Calculated properties

## amorphous SiO2 surface with an OH density of 4.1 nm⁻², reaction O-H* + Ru(EtCp)2 → O-Ru(EtCp)* + EtCpH (Ru(EtCp)2 = bis(ethylcyclopentadienyl)ruthenium) at a full inhibitor layer of hexamethyldisilazane (bound by SiMe3(NHSiMe3) + H* → SiC3H9* + SiC3H11N; 2.8 per nm²), less one molecule per cell,, 1.45 nm² supercell
r²SCAN+rVV10 results
remark: one patch of a glass that a learned potential made; the slab has a lower form
reacting H-C distance at the transition state: 1.37 Å
reacting Ru-O distance at the transition state: 2.21 Å
reacting O-H distance at the transition state: 1.25 Å
reacting Ru-C distance at the transition state (shortest of 5): 2.16 Å
reacting Ru-C distance at the transition state (longest of 5): 2.92 Å